{"compound": "Pt12CuZn3", "space_group": "No. 123", "method": "DFT-r2SCAN", "imaginary part of the dielectric constant due to interband transitions at 3 eV": 12, "imaginary part of the dielectric constant due to interband transitions at 5 eV": 4.5}
{"compound": "CaMgRh4", "space_group": "No. 216", "method": "DFT-HSE06", "calculated band-gap energy [eV]": 0.00}